- sodium metaniobate (NaNbO3) [Pm-3m]: r²SCAN DOS effective mass md* of the conduction band 2.3 m₀, conduction band effective density of states Nc at 300 K 9e+19 cm^-3, E_CB2 − E_CB1 0.00 eV, hole mass 1.9 m₀, valence-band density-of-states effective mass 9.1 m₀, VB effective density of states at 300 K 6.9e+20 cm^-3
- BaFe2N2 [Ibam]: r²SCAN site-averaged Fe spin moment (incl. induced contributions) 2.97 μB
- HfZrGa [Fmmm]: r²SCAN interband imaginary permittivity ε″ at 0.5 eV 66, interband imaginary permittivity ε″ at 0.75 eV 40, interband imaginary permittivity ε″ at 1 eV 25, interband imaginary permittivity ε″ at 1.25 eV 21, interband imaginary permittivity ε″ at 1.5 eV 16, interband imaginary permittivity ε″ at 2 eV 14
- Ti3CBi [Cmcm]: r²SCAN reflectance at 450 nm 43 %, reflectance at 550 nm 45 %, reflectance at 633 nm 47 %, reflectance at 650 nm 47 %
- Mn3CoSi4 [R3]: r²SCAN normalized volume derivative of the magnetic moment, (V/M)(dM/dV) 1.20, bulk modulus −V(∂P/∂V) 184 GPa
- Ca2FePdO6 [P2_1/c]: r2SCAN+U Ca 3d partial density of states at the Fermi level per eV per Ca atom 0.049, Fe 3d partial density of states at the Fermi level per eV per Fe atom 0.50, Pd 4d partial density of states at the Fermi level per eV per Pd atom 0.85, O 2p partial density of states at the Fermi level per eV per O atom 0.60
- ScTiPd2 [Fm-3m]: r²SCAN distance between the nearest scandium and palladium atoms 2.79 Å, distance between the nearest titanium and palladium atoms 2.79 Å
- SrNi2TeO6 [R3]: r2SCAN+U electric field gradient Vzz at Sr 7.46 ×10²¹ V/m², strontium electric field gradient (EFG) asymmetry parameter 0.00, size of the Sr NMR quadrupolar coupling CQ 55.0 MHz, frequency of the uppermost Sr NQR line 9.17 MHz, electric field gradient Vzz at Te 0.58 ×10²¹ V/m², tellurium electric field gradient (EFG) asymmetry parameter 0.00
- Ti5RuRh4 [P4/mmm]: r²SCAN interband imaginary permittivity ε″ at 0.5 eV 56, interband imaginary permittivity ε″ at 0.75 eV 29, interband imaginary permittivity ε″ at 1 eV 19, interband imaginary permittivity ε″ at 1.25 eV 18, interband imaginary permittivity ε″ at 1.5 eV 17, interband imaginary permittivity ε″ at 2 eV 16
- Ti2MoAu [P4/mmm]: r²SCAN Ti 3d partial density of states at the Fermi level per eV per Ti atom 0.90, Mo 4d partial density of states at the Fermi level per eV per Mo atom 0.54, Au 5d partial density of states at the Fermi level per eV per Au atom 0.14
- CaPd2Ga3 [P6/mmm]: r²SCAN ⟨V_Bader⟩(Ca) 13.8 Å3, ⟨V_Bader⟩(Pd) 20.8 Å3, ⟨V_Bader⟩(Ga) 17.2 Å3
- ScMg2Ni [I4/mmm]: r²SCAN hyperbolic window width 0.00 eV, mean ε2 over 800–2500 nm (interband only, no Drude term) 32
- Mg2MnTeO6 [R3]: HSE computed band-gap energy 3.0 eV
- Lu5Ir4Si10 [P4/mbm]: r²SCAN shortest Si–Si distance 2.34 Å, distance between the nearest iridium and silicon atoms 2.37 Å, distance between the nearest lutetium and silicon atoms 2.83 Å
- Ba4SiBr4 [C2/m]: r2SCAN+rVV10 b-axis electron effective mass 0.38 m₀, effective mass mn* for electrons 6° away from [10−1] 0.55 m₀, effective mass mn* for electrons 28° away from [101] 1.1 m₀
- ScZrCo2Al [Imm2]: r²SCAN electric field gradient Vzz at Sc -1.41 ×10²¹ V/m², scandium electric field gradient (EFG) asymmetry parameter 0.67, size of the Sc NMR quadrupolar coupling CQ 7.51 MHz, frequency of the uppermost Sc NQR line 1.53 MHz, electric field gradient Vzz at Zr 4.50 ×10²¹ V/m², zirconium electric field gradient (EFG) asymmetry parameter 0.41
- thortveitite-type zinc pyrovanadate: r²SCAN average Zn Bader charge 1.45 e, average V Bader charge 2.31 e, average O Bader charge -1.07 e
- PbSnS2 [Pmc2_1]: r2SCAN shifted to the HSE06 gap with spin–orbit coupling computed E_onset − Eg 0.56 eV, photon energy hν at the 10 per micron onset of direct absorption 1.84 eV, direct-transition absorption coefficient α(589 nm) 18 per μm, η_max of an ideal 0.5 μm thick solar cell (direct transitions only) 16.4 %
- C6H2N3O7Tl [P2_1/c]: r2SCAN+rVV10 energy above the convex hull 659 meV atom⁻¹, cohesion energy 4.83 eV atom⁻¹, mass density 3.28 g/cm3, energy of formation including the spin-orbit interaction -0.212 eV atom⁻¹
- manganous sulfate (MnSO4) [C2/c]: r2SCAN+U 3d orbital population per Mn atom (occupied states) 5.1, Mn 3d-band center vs. VBM (occupied states) -2.73 eV, 3p orbital population per S atom (occupied states) 1.2, S 3p-band center vs. VBM (occupied states) -7.36 eV, 2p orbital population per O atom (occupied states) 4.9, O 2p-band center vs. VBM (occupied states) -4.13 eV
- CoFeBr6 [C2/m]: r2SCAN+U+rVV10 formation enthalpy -0.5 eV atom⁻¹
- RbAgCeBr6 [P-31c]: r2SCAN+rVV10 Ce 4f-band center vs. VBM (occupied states) -1.31 eV, 4p orbital population per Br atom (occupied states) 5.4, Br 4p-band center vs. VBM (occupied states) -1.91 eV
- NiPtTaO6 [P4_2nm]: r2SCAN+U ⟨V_Bader⟩(Ni) 8.6 Å3, ⟨V_Bader⟩(Pt) 11.7 Å3, ⟨V_Bader⟩(Ta) 9.1 Å3, ⟨V_Bader⟩(O) 11.6 Å3
- Cu2SiSe3 [Cc]: r²SCAN B0 72 GPa
- MnTiO4 [Cccm]: r2SCAN+U valence-band separation Ev1 − Ev2 within the VBM spin channel 0.03 eV
- C18H20N8O2Pt [P-1]: r²SCAN electronic band gap at the r2SCAN level without SOC 2.82 eV
- RbGaI2 [R-3m]: r2SCAN+rVV10 DOS effective mass md* of the conduction band 0.58 m₀, conduction band effective density of states Nc at 300 K 1.1e+19 cm^-3, E_CB2 − E_CB1 1.02 eV, hole mass 3.1 m₀, valence-band density-of-states effective mass 12 m₀, VB effective density of states at 300 K 1.1e+21 cm^-3
- YFeCoSi2 [I-4m2]: r²SCAN hyperbolic window width 0.00 eV, mean ε2 over 800–2500 nm (interband only, no Drude term) 24
- C14H6Cl2CuN2O8 [P-1]: r2SCAN+rVV10 ∂Eg/∂p -62.4 meV/GPa, computed slope of Eg versus the natural logarithm of volume 0.88 eV, computed direct band gap deformation potential ∂Eg,dir/∂ln V 0.85 eV, bulk modulus −V(∂P/∂V) 14.1 GPa
- Gd2Sc2Si2C [I4/mmm]: HSE computed band-gap energy 0.0 eV
- barium hafnium sulfide (BaHfS3) [C2/m]: r2SCAN+rVV10 shifted to the HSE06 gap long-wavelength refractive index 2.67, high-frequency dielectric constant 7.15, optical constant n at 589 nm 3.03, long-wavelength refractive-index anisotropy 0.318, double refraction for 589 nm light 1.464, photon energy hν at the 1 per micron onset of direct absorption 1.17 eV
- LiZnAlF6 [P-31c]: r²SCAN ∂Eg/∂p 43.5 meV/GPa, computed slope of Eg versus the natural logarithm of volume -2.37 eV, computed direct band gap deformation potential ∂Eg,dir/∂ln V -2.37 eV, bulk modulus −V(∂P/∂V) 54.4 GPa